RPBE on r2SCAN geometries gives an Au_{Al} center in IrAl (space group Pm-3m, cubic) (remark: not checked against measurements; may not be converged with the cell's size) a dissolution energy of Au with elemental bulk Au and Al as reference states of 2.73 eV.
RPBE on r2SCAN geometries predicts that a Cr_{Mo} center in Mo2C (space group Pbcn, orthorhombic) (chemical potentials bounded by the elemental phases or spontaneous vacancy formation, competing compounds not considered) (remark: not checked against measurements) has a heat of solution of bulk chromium at the Mo-rich limit of 0.33 eV and a heat of solution of bulk chromium at the C-rich limit of 0.06 eV.
optB86b-vdW on r2SCAN geometries gives Zn on Ta's site in Ta (space group Im-3m) (remark: not checked against measurements) a solution energy of Zn relative to bulk Zn of 0.48 eV.
RPBE on rescaled r2SCAN geometries predicts that Cl bound to the Al vacancy in Ni2Al3 (space group P-3m1, trigonal) (lowest inequivalent Al site, Cl nearest neighbours: 3 Al, 1 Ni, host Ni off lattice sites, including creation of the vacancy, Cl from Cl2(g), removed Al relative to pure Al) (remark: not checked against measurements) has a dissolution energy neglecting zero-point vibrations of 2.61 eV and a zero-point-corrected dissolution energy (zero-point term from r²SCAN) of 2.63 eV.
r2SCAN+rVV10 gives one Cl2 molecule in amorphous SiO2 containing one OH for every six silicon atoms (simulated as Si36O75H6) (guest in the most stable position of one cell, its centre 3.03 Å from the nearest atom of the empty glass, nearest guest–host pair Cl–H at 2.29 Å) (remark: not checked against measurements; the glass is a bond-switching model) an insertion energy (from the gas phase, negative when bound) of -0.62 eV and a ΔZPE of dissolution of 0.03 eV.
RPBE on r2SCAN geometries predicts that an extra Ta atom in amorphous ZrB2 (relaxed from the largest voids, mean over sites) (remark: not checked against measurements; a learned potential made the glass) has a solution energy relative to bulk Ta of 0.39 eV.
RPBE on r2SCAN geometries gives an Os_{i} center in NbN (space group P-6m2, hexagonal) (remark: not checked against measurements) a solution energy of Os relative to bulk Os of 11.26 eV.
DFT-r2SCAN predicts that a K_{Nb} center in NbC (space group Fm-3m, cubic) (chemical potentials bounded by the elemental phases or spontaneous vacancy formation, competing compounds not considered) (remark: not checked against measurements; may not be converged with the cell's size) has a heat of solution of bulk potassium at the Nb-rich limit of 5.70 eV and a heat of solution of bulk potassium at the C-rich limit of 5.63 eV.
RPBE on r2SCAN geometries predicts that Pt on Al's site in Mo3Al (space group Pm-3n) (rich limits set by the pure elements or spontaneous vacancies, ignoring other compounds) (remark: not checked against measurements) has a heat of solution of bulk platinum at the Mo-rich limit of -0.31 eV and a heat of solution of bulk platinum at the Al-rich limit of 0.61 eV.
DFT-r2SCAN gives interstitial Ge in amorphous TaB2 (largest-void insertion with ionic relaxation, mean of the per-site values) (remark: not checked against measurements; a learned potential made the glass) a solution energy relative to bulk Ge of 1.95 eV.
DFT-r2SCAN predicts that O trapped at a vacancy of V in V2N (space group P-31m) (O next to 5 V and 2 N, including the vacancy's formation, O taken from H2O with release of H2, removed V referred to the pure element) (remark: not checked against measurements) has a dissolution energy neglecting zero-point vibrations of 1.77 eV and a ZPE-corrected solution energy of 1.57 eV.
rev-vdW-DF2 on r2SCAN+rVV10 geometries gives one H2O molecule in GeSe2 in the amorphous state (guest in the most stable position of one cell, its centre 3.13 Å from the nearest atom of the empty glass, nearest guest–host pair H–Se at 2.61 Å) (remark: not checked against measurements; a learned potential made the glass) an insertion energy (from the gas phase, negative when bound) of -0.50 eV.
PBEsol on r2SCAN geometries predicts that a Na_{i} center in Nb2N (space group P-31m, trigonal) (remark: not checked against measurements) has a solution energy of Na relative to bulk Na of 7.79 eV.
RPBE on r2SCAN geometries predicts that a Re_{Al} center in RuAl (space group Pm-3m, cubic) (chemical potentials bounded by the elemental phases or spontaneous vacancy formation, competing compounds not considered) (remark: not checked against measurements) has a heat of solution of bulk rhenium at the Ru-rich limit of -0.31 eV and a heat of solution of bulk rhenium at the Al-rich limit of 0.95 eV.
DFT-r2SCAN gives Pd on Re's site in Re (space group P63/mmc) (remark: not checked against measurements) a solution energy of Pd relative to bulk Pd of 0.07 eV.
PBEsol on r2SCAN geometries gives Zn on C's site in MoC (space group P-6m2) (rich limits set by the pure elements or spontaneous vacancies, ignoring other compounds) (remark: not checked against measurements) a heat of solution of bulk zinc at the Mo-rich limit of 5.25 eV and a heat of solution of bulk zinc at the C-rich limit of 5.70 eV.
PBEsol on rescaled r2SCAN geometries gives B bound to the N vacancy in TiAlN2 (space group I41/amd, tetragonal) (B next to 3 Ti and 3 Al, including the vacancy's formation, B taken from α-rhombohedral B, removed N referred to the pure element) (remark: not checked against measurements) a dissolution energy neglecting zero-point vibrations of 3.91 eV.
r2SCAN+rVV10 gives one Kr atom in Zr2Al2O7 in the amorphous state (guest in the most stable position of one cell, its centre 2.4 Å from the nearest atom of the empty glass, nearest guest–host pair Kr–O at 2.73 Å) (remark: not checked against measurements; a learned potential made the glass; bonds of the glass change) an insertion energy (from the gas phase, negative when bound) of 1.67 eV and a ΔZPE of dissolution of 0.03 eV.
PBEsol on r2SCAN geometries predicts that Sn on N's site in Ta5N6 (space group P63/mcm) (remark: not checked against measurements) has a defect formation energy of dissolved Sn, chemical potentials set by bulk Sn and N2 of 6.74 eV.
DFT-r2SCAN predicts that interstitial Ca in amorphous La2O3 (in charge state +2, E_F = (E_VBM + E_CBM)/2, averaged over the most favourable site per cell) (remark: not checked against measurements; a learned potential made the glass; the glass settled further in some cells) has a solution energy relative to bulk Ca of -3.52 eV and a solution energy relative to a free calcium atom of -5.63 eV.
PBEsol on r2SCAN geometries gives an extra Ir atom in OSG (SiCOH) with a methyl group on every Si (in charge state +1, E_F = (E_VBM + E_CBM)/2, averaged over the most favourable site per cell) (remark: not checked against measurements; the glass is a bond-switching model) a solution energy relative to bulk Ir of 4.63 eV and a solution energy relative to a free iridium atom of -3.74 eV.
optB86b-vdW on r2SCAN geometries gives an Os_{Si} center in MoSi2 (space group I4/mmm, tetragonal) (chemical potentials bounded by the elemental phases or spontaneous vacancy formation, competing compounds not considered) (remark: not checked against measurements; may not be converged with the cell's size) a heat of solution of bulk osmium at the Mo-rich limit of 3.16 eV and a heat of solution of bulk osmium at the Si-rich limit of 3.85 eV.
DFT-r2SCAN gives a Br_{i} center in Al3Sc (space group Pm-3m, cubic) (kick-out geometry (lowest energy), Br in the Al site with the ejected Al nearby, neighbours of Br: 9 Al, 4 Sc, host Al moved off lattice positions, Br2(g) reference) (remark: not checked against measurements) a dissolution energy neglecting zero-point vibrations of 4.23 eV and a ZPE-corrected solution energy of 4.24 eV.
DFT-r2SCAN predicts that interstitial W in amorphous GeS2 (in charge state +3, E_F = (E_VBM + E_CBM)/2, averaged over the most favourable site per cell) (remark: not checked against measurements; a learned potential made the glass; charge or spin leaves the guest in some cells; the guest binds to a flaw of the glass in some cells) has a solution energy relative to bulk W of 2.57 eV and a solution energy relative to a free tungsten atom of -5.35 eV.